Simulation summary

## excess sulfur atom in a-Ti35Si22N43, in one cell, at the most stable site, with nearby atoms Ti 2.44, Ti 2.48, Ti 2.51, Ti 2.56, N 2.72, Ti 2.77 Å away
r2SCAN results
remark: a most stable site has a host atom moved to another place, and a lower one may have been missed; a learned potential made the glass
wavenumber of the lowest of three localised sulfur modes in a rigid host: 218 cm^-1
median of the three sulfur vibration frequencies in the frozen-host approximation: 285 cm^-1
highest of the three normal-mode frequencies of sulfur in a rigid host: 343 cm^-1

## a free-standing (111) film of 6 cation layers cut from polar orthorhombic (Pca21) HfO2, polar axis c, with 1 × (OH⁻ added on the positive face and H⁺ added on the negative face), doped with 1 Al for Hf and 1 interstitial H per 45 Å² cell, dopants in the middle layers
r²SCAN+rVV10 results
remark: not checked against measurements
dissolution energy of aluminium from α-alumina and H2O, with monoclinic HfO2 as by-product: 1.036 eV per Al

## B-Nb2O5 [C2/c], interstitial Co
HSE06 results
remark: a lower state may be missing; a further charge may be stable; this method missed its lab check
lowest value of q among the stable charge states: 0.00 e

## wurtzite GaN, arsenic-iron pair (As_N–Fe_Ga), charge +1, spin 2, about C3v symmetry, nucleus: N with 1 Fe at 1.91 Å and 3 Ga at 1.95 to 1.98 Å, 1.91 Å from the atom with the most spin, mean of 3 alike
PBEsol on HSE06 geometries results
remark: may be spin-contaminated
isotropic part of the nitrogen-14 hyperfine tensor: 3.12 MHz
¹⁴N dipolar HFCC A_dip (A∥ = A_iso + 2A_dip): 0.75 MHz
net spin within the atom's Voronoi cell: 0.169 electrons

## bare MoO3(010) in the α phase, recoil ejection of O from the surface, PKA: O with 2 O–Mo bonds to the surface, depth from topmost atom: 1.95 Å, direction: outward normal, cell: 1.29 nm², temperature: 0 K
r2SCAN results
remark: not checked against measurements
energy cost of removing a neutral oxygen atom with all atomic positions fixed: 7.17 eV

## monoclinic ZrO2 [P21/c], Ga on Zr's site next to interstitial F, charge -1, spin 1/2, about C1 symmetry, nucleus: O with 3 Zr at 2.05 to 2.11 Å, 4.59 Å from the atom with the most spin
PBEsol on HSE06 geometries results
remark: this charge is never the stable one
¹⁷O hyperfine coupling (A_xx + A_yy + A_zz)/3: -4.07 MHz
A_dip(¹⁷O) (A∥ = A_iso + 2A_dip): -4.59 MHz
C_Q(¹⁷O): -0.61 MHz
net spin within the atom's Voronoi cell: 0.029 electrons

## SnSSe/SnS2 van der Waals bilayer sliding from AbC AbC to AbC BcA stacking, upper SnSSe layer with Se facing SnS2, S facing vacuum and Sn in between, stacking notation starts at the bottom, capitals mark anions, common in-plane lattice imposed on the layers
optB86b-vdW results
remark: not checked against measurements; sensitive to the choice of valence shells
interlayer binding energy for AbC AbC stacking: 20.46 meV/Å²
sliding activation energy out of AbC AbC stacking: 27.26 meV per unit cell
energy barrier per unit area for interlayer sliding away from AbC AbC stacking: 2.288 meV/Å²
ΔE_slide out of AbC BcA stacking: 8.36 meV per unit cell
max. interlayer shear stress τ_max leaving AbC AbC stacking order: 454 MPa

## H diffusion along the Σ3 (110) twist grain boundary in bcc Mo
r2SCAN results
remark: this method missed its lab check
total activation energy for diffusion along [1-12]: 0.44 eV
total activation energy for diffusion along [1-1-1]: 0.45 eV
change in diffusion activation energy from bulk to boundary (direction of lowest activation energy): 0.27 eV
difference between grain-boundary and bulk activation energies plus segregation energy (lowest-barrier direction): -0.29 eV

## bare Ge(100) in the p(2×2) buckled-dimer reconstruction, Ga atom (bonded to 3 C, and to Ge of the surface) of intact adsorbed GaEt3, coverage = 0.78/nm2
r²SCAN+rVV10 results
remark: at best metastable, as a reacted form is lower
shortest Ga-C bond distance: 1.98 Å
maximum Ga–C bond length: 2.07 Å
distance from adsorbate Ga to the bonded surface Ge atom: 2.62 Å
height along the surface normal, measured from the adsorbate-free slab's topmost heavy atom: 1.9 Å

## amorphous In-Ga-Zn oxide (In:Ga:Zn = 2:1:2), Ga atom (bonded to 4 O; 3.53 Å from the defect) at an O vacancy holding two H (charge +2; as one H on metal and a hydroxyl; the missing O was bonded to 3 In and 1 Zn; nearest metals Zn at 1.9 Å, In at 2.1 Å, In at 2.2 Å, Ga at 3.7 Å and In at 3.8 Å)
r2SCAN results
remark: not checked against measurements; a learned potential made the glass; without the cell's charged background, about 0.2 eV higher per unit of positive charge; with the core hole its sign may differ
initial-state Ga 1s core-level shift (CLS) from the mean Ga binding energy in the defect-free film: 0.06 eV
Ga 1s binding energy shift without final-state effects, relative to the same atom in the absence of the defect: -0.02 eV

## dangling bond on a Si atom back-bonded to two Si atoms and one O atom near the HfO2/SiO2/Si(001) interface (model 2), 0.5 Å into the Si from interface 1, the upper (001) face of Si against SiO2, total charge 0, reaction: Si• + HCl → Si-Cl + H
HSE06 results
remark: one path at one site in one model; not checked against measurements
forward activation energy: 0.59 eV
reverse barrier: 0.49 eV
E_FS − E_IS: 0.10 eV

## gas-phase abstraction Ir(acac)3 + CH3 → Ir(CH3C(O)CHC(CH2)O)(acac)2 + CH4, acac: acetylacetonate
ωB97M-V//ωB97X-D3(BJ) results
remark: this method missed its lab check on transition metals' reaction enthalpies
enthalpy of reaction at 298 K: -43.1 kJ/mol
Δ_rG(100 °C, 1 bar): -43.9 kJ/mol
Δ_rG(200 °C, 1 bar): -44.4 kJ/mol
Δ_rG(300 °C, 1 bar): -44.9 kJ/mol
Δ_rG(400 °C, 1 bar): -45.3 kJ/mol

## slab model of the orthorhombic Pca21 Hf0.5Zr0.5O2 (010) surface (free-standing, 6 cation layers), polar axis: c, cation order: alternating Hf/Zr planes, biaxial strain: -3%, adsorbates: none
one-shot HSE06 on r²SCAN+rVV10 orbitals and geometries results
remark: not checked against measurements; it may have no barrier to the lower form; only metastable
surface energy σ (mean of both faces, relative to the equally strained crystal): 1.80 J/m^2
formation energy from unstrained monoclinic (P21/c) bulk: 616.9 meV per cation

## amorphous oxide of Ga and Zn in the atomic ratio 1:5, O atom (neighbours Ga at 1.81 Å (which has 4 O), Zn at 1.90 Å (4 O), Zn at 1.92 Å (4 O)), undefected host, quenched structure no. 6, broadening width 1 eV, energies corrected to reproduce the experimental peak in ZnO
r²SCAN with a full core hole results
remark: not checked against measurements; a learned potential made the glass
O K-edge absorption intensity at the top of peak 1 of 3 (as a cross section): 1.07 Mb
O K-edge absorption cross section at the 2nd of 3 peaks: 1.06 Mb
photoabsorption cross-section σ at the 3rd of 3 O K-edge peaks: 0.43 Mb

## amorphous In2O3, In atom (bonded to 5 O; 2.83 Å from the defect) at an O vacancy (charge +2; the missing O was bonded to 3 In; nearest metals In at 2.1 Å, In at 2.2 Å, In at 2.4 Å, In at 2.8 Å and In at 3.3 Å)
r2SCAN results
remark: such values missed their lab check, which had only other elements; a learned potential made the glass
¹¹⁵In NQCC (C_Q): -164 MHz
EFG tensor asymmetry: 0.51

## cubic GaAs, gallium-hydrogen pair (Ga_As–H_i), most favourable atomic arrangement for each defect charge
HSE06 results
E(-1/0) - E_VBM: 0.45 eV
pressure coefficient of ε(0/-1) − E_V: -2 meV/GPa
pressure dependence of the (0/-1) level depth below E_C, d(E_C − E_T)/dP: 120 meV/GPa